DFT results

[transition-state theory on optB88-vdW//r2SCAN+rVV10 (no better than guessing on published processes)] adsorbate-free Cu(111) paired with beta-Si3N4(0001) having 6.0 OH and 6.0 NH per square nanometre, initial uptake of tetrakis(tert-butoxo)hafnium with no inhibitor, gas-phase precursor at a pressure of 10 Pa (remark: r2SCAN+rVV10 missed its lab check on sticking probabilities; first steps on ideal surfaces, not a film's selectivity; the slab has a lower form; this approach missed its lab check on selectivity): log₁₀(r(Cu(111))/r(hydroxylated Si3N4)), T = 150 °C = -0.2